Computed values

Formula, Method, Result
"orthorhombic BiInO₃(110)/cubic Ge(100), fit 2", r2SCAN+rVV10, work of separation per unit area 1.46 J/m2; minimum distance across the interface d_min 1.80 Å; interfacial dipole shift -0.0234 eV
orthorhombic CaNb₂O₄(100)/tetragonal AgLaOS(001), r2SCAN+rVV10, minimum distance across the interface d_min 2.76 Å
"cubic GaP(110)/tetragonal SrHCl(101) stack, fit 2", r2SCAN+rVV10 with HSE06 band edges, valence band lineup (GaP measured from SrHCl) 1.98 eV; conduction band lineup (GaP measured from SrHCl) -0.845 eV
trigonal Mg₃Nb₆O₁₁(011̄2)/orthorhombic BaMgF₄(010), r2SCAN+rVV10, work of separation per unit area 1.13 J/m2; minimum distance across the interface d_min 2.03 Å; interfacial dipole shift 1.03 eV